DFT (r2SCAN) predicts that the (110) surface of Zr2Ir6B in Fm-3m has a surface energy of 2.89 J/m².

r2SCAN+rVV10 gives the (01-12) surface of Sc4Au3Al in R-3m a surface energy of 1.59 J/m².

DFT (r2SCAN) predicts that TiBe8Sn7As16(1 0 1) in I-4 (remark: may be polar) has a surface energy of 0.91 J/m².

vdW-DF3-opt2 gives Nb3Te2(0 0 1) in I4/mmm a surface energy of 0.24 J/m².

DFT (r2SCAN) gives Zr2NbSi2(2 2 1) in P4/mbm a surface energy of 2.29 J/m².

DFT (r2SCAN) gives the (111) surface of MgZr8 in Cmcm a surface energy of 1.74 J/m².

r2SCAN+rVV10 predicts that La2PbTe(2 1 0) in P4/mmm has a surface energy of 0.86 J/m².

DFT (r2SCAN) predicts that Ra3In2(PO4)4(1 0 2) in P21/c has a surface energy of 0.84 J/m².

DFT (PBEsol) gives the (107) surface of ThSi2 in I41/amd a surface energy of 1.15 J/m².

r2SCAN+rVV10 predicts that the (010) surface of BiSc3Te2 in Cmcm has a surface energy of 0.88 J/m².

r2SCAN+rVV10 gives ordered Mg0.5Zn0.5O(1 2 0) in Pna21 a surface energy of 1.45 J/m².

DFT (r2SCAN) gives BaCa2In6O12(10-11) in P-6 a surface energy of 1.40 J/m².